{"compound": "CsBa2Ta3O10", "space_group": "Amm2", "method": "DFT-HSE06", "calculated band gap [eV]": 3.23}
{"compound": "KZnP", "space_group": "P2_13", "method": "DFT-r2SCAN", "calculated band gap [eV]": 1.56}
{"compound": "TlCu4Br5", "space_group": "P3m1", "method": "r²SCAN+rVV10", "calculated band gap [eV]": 0.77}
{"compound": "NaLuW2O8", "space_group": "P2", "method": "DD-r²SCANH with spin-orbit coupling", "calculated band gap [eV]": 5.78}